Within PBEsol, a dilute Rh solute in AlTi4C3 [P6_3/mmc] is found to have a heat of solution of Rh on Al's site of 0.22 eV, a heat of solution of Rh on Al's site at saturation of 2.04 eV and a change of volume by one atom of Rh on Al's site of -3.4 Å³.